P63/mmc BN(0001) on I-42d AgAlS2(110), fit 2
functional: r²SCAN+rVV10 with HSE06 band edges
valence band discontinuity ΔEv (positive if higher in BN): -0.0134 eV
conduction band discontinuity ΔEc (positive if higher in BN): 2.31 eV

hafnium oxide (011) (Pbca) covered by hexagonal aluminum nitride (11-20), coincidence cell 2
functional: r²SCAN+rVV10 with HSE06 band edges
valence band discontinuity ΔEv (positive if higher in AlN): 1.10 eV
conduction band discontinuity ΔEc (positive if higher in AlN): 0.739 eV